[r2SCAN] F6KLiPb (space group P-31c): formation energy = -2.61 eV/atom
[r2SCAN] CeCoSiN (space group P4/nmm): formation energy = -1.16 eV/atom
[r2SCAN] B12Zr (space group Fm-3m): formation energy = -0.23 eV/atom
[r2SCAN] CoFeGaHf (space group F-43m): formation energy = -0.27 eV/atom
[r²SCAN+rVV10] Sr2P2S6·10H2O (space group P-1): formation energy = -1.14 eV/atom
[r2SCAN] NiSSe (space group P213): formation energy = -0.36 eV/atom
[r2SCAN] FeIn5Ti (space group P4/mmm): formation energy = 0.01 eV/atom
[r²SCAN+U] Cs5O6Pu (space group C2/m): formation energy = -2.04 eV/atom
[r²SCAN+U] BrCsCuF2 (space group Cmcm): formation energy = -1.90 eV/atom
[r2SCAN] Ce2N2Se (space group P63/mmc): formation energy = -1.89 eV/atom
[r2SCAN] Ge4Nb3Y2 (space group Pnma): formation energy = -0.82 eV/atom
[r²SCAN+rVV10] Cd3Cs2Te4 (space group Ibam): formation energy = -0.87 eV/atom
[r2SCAN] Ga6GeMg2 (space group Immm): formation energy = 0.04 eV/atom
[r2SCAN] MgSc2 (space group Cmcm): formation energy = -0.02 eV/atom
[r²SCAN+rVV10] KCeHgCl6 (space group P-31c): formation energy = -1.96 eV/atom
[r²SCAN+rVV10] In4SnGeSe8 (space group R3m): formation energy = -0.49 eV/atom